DFT results

With DFT-PBEsol, we obtain for Zn substituting for In (site 2 of 3) in In3Al2P4As in Cm (1 in 9) a substitution energy of 0.59 eV.
With BLYP, we obtain for the tin germanide SnGe in #166 a density of states within about 0.4 eV of the Fermi energy of 0.204 states/eV per atom.
With DFT-PBE, we obtain for Hf4Si4P2ICl in #107 (remark: doubtful: it includes the strain energy of another functional's geometry) an E_mix (ref. Hf2Si2PI and Hf2Si2PCl, both P4mm) of 25.55 meV atom⁻¹.
With DFT-r2SCAN, we obtain for intermetallic IrCo3 in #187 a density of states within about 0.4 eV of the Fermi energy of 0.904 states/eV per atom, a DOS spin polarization near EF of -49.00 % and a highest spin magnetic moment among all atomic sites of 1.965 μ_B.
Calculations on a (11-20) film of intermetallic PdAu (thickness of about 8 Å, with substitution of the outermost Au by Zn) with DFT-PBEsol yield a WF of 4.70 eV.
With DFT-PBE, we obtain for SnHf2SiO8 in Imm2 a ΔEf of -2.65 eV atom⁻¹.
Calculations on PbSiGe18 in #6 with PET-MAD-S 1.6 (machine-learned potential) yield an atomic volume of 23.7 Å3/atom.
Calculations on intermetallic K5Sr2Bi3 in #139 with PET-OMat-S (machine-learned potential) yield a polycrystalline shear modulus in the Voigt-Reuss-Hill approximation of 8.38 GPa, a VRH Young's modulus of 20.95 GPa, a c11 of 25.53 GPa, a c12 of 9.90 GPa, a c13 of 8.51 GPa and a c33 of 21.67 GPa.